We ran r2SCAN on r2SCAN+rVV10 geometries on a Cl atom (in Cl2HHfO2; bonded to Hf; one of 2 alike) of the adsorbed product of the step O-HfCl3* + H2O2 → O-HfCl2(OOH)* + HCl (earlier: HfCl4 binds at O-H and loses Cl as HCl) on (101) surface of α-cristobalite SiO₂ with a single-silanol density of 4.9 nm⁻² (at a coverage of 0.61/nm²) (remark: the product may have lower forms) and found that its atoms-in-molecules (AIM) charge on Cl in the ground state is -0.63 e, its Cl Bader charge (core-hole state, incl. hole charge) is 0.10 e, its Bader electrons gained by the adsorbate upon core-hole creation (overestimates the charge transfer) is 0.15 and its spread of initial-state Cl 2p3/2 binding-energy shifts over like sites (maximum minus minimum) is 0.06 eV. We ran LAK on r2SCAN geometries on an O atom (bonded to 1 In, 1 Ga and 2 Zn; to 1 Ga and 2 Zn without the defect; 3.04 Å from the defect) at an O vacancy (charge 0; the missing O was bonded to 1 In and 2 Zn; nearest metals Zn at 1.6 Å, Zn at 1.7 Å, In at 1.9 Å, Zn at 3.0 Å and Zn at 3.0 Å) in In-Ga-Zn oxide (amorphous, 1:3:6 metal atomic ratio) (remark: such values missed their lab check; a learned potential made the glass) and found that its ¹⁷O quadrupolar coupling constant C_Q is -2.26 MHz. We ran rev-vdW-DF2 on MoOI₃ on Mo(110) (remark: some starts fell apart, so it may be short-lived) and found that its ΔE_ZPE upon adsorption is 0.01 eV, its total net Bader charge summed over the adsorbate atoms is -1.85 e, its ΔΦ upon adsorption (1 adsorbate per 1.12 nm²) is -0.72 eV and its highest harmonic vibrational frequency of the adsorbate is 422 cm-1. When an O atom (bonded to 1 In, 1 Ga and 1 Zn; 3.18 Å from the defect) at an O vacancy (charge 0; the missing O was bonded to 2 In and 1 Ga; nearest metals Ga at 1.6 Å, In at 1.8 Å, In at 2.4 Å, Ga at 3.4 Å and In at 3.6 Å) in amorphous InGaZnO4 of low density (4.75 g/cm³) is calculated with DFT-r2SCAN (remark: not checked against measurements; a learned potential made the glass; with the core hole its sign may differ), the O 1s XPS binding energy shift (initial-state approximation) referenced to the mean of all O sites in the defect-free film is 0.07 eV and the initial-state O 1s core-level shift (CLS) from the same atom's binding energy in the pristine structure is -0.29 eV.